2×1-reconstructed (100) face of germanium with each row consisting of identically oriented SH–Ge–Ge–H dimers, band of the bend of GeH bonded to three Ge (2 modes per cell) at the reacting site after the step S-H* + MoO2Cl2 → S-MoO2Cl* + HCl, lateral cell size 1.3 nm²
functional: rev-vdW-DF2
remark: the product may have lower forms
intensity-weighted harmonic frequency ΣI_iω_i/ΣI_i: 522 cm-1

wurtzite GaN in P63mc, Li on Ga's site next to S on N's site, net spin 1 μB at charge 0 and 0 μB at charge -1
functional: DFT-r2SCAN
remark: such values missed their lab check
effective vibrational energy ħΩ of the charge 0 state along the 0/-1 configuration coordinate: 25 meV
ΔE_rel at q = -1, initial geometry q = 0: 0.48 eV
Huang–Rhys factor on the q = -1 potential energy surface, starting from the q = 0 structure: 9.8
effective vibrational energy ħΩ of the charge -1 state along the 0/-1 configuration coordinate: 41 meV
emission linewidth at 0 K for electron capture by the 0 charge state: 0.42 eV

amorphous phase of In-Ga-Zn-O with 10:1:1 cation stoichiometry, O atom (bonded to 3 In; 3.34 Å from the defect) at interstitial H (charge +1; as a hydroxyl; nearest metals In at 2.6 Å, Ga at 2.7 Å, In at 2.7 Å, In at 3.3 Å and In at 3.4 Å)
functional: LAK on r²SCAN geometries
remark: such values missed their lab check; a learned potential made the glass; includes a lasting rearrangement of the glass
C_Q(¹⁷O): 3.62 MHz

near-interfacial C_i defect in an a-HfO2/a-InGaZn4O7 stack, 1.7 Å into amorphous InGaZn4O7 from interface 2, bonded to 3 O at charge +4 and to 2 O + 1 Zn at charge +2
functional: DFT-HSE06
remark: one site in one model; one charge is only metastable; not converged with the cell's size; this method missed its lab check; includes rebonding
total mass-weighted displacement, +4/+2: 19.8 amu^½ Å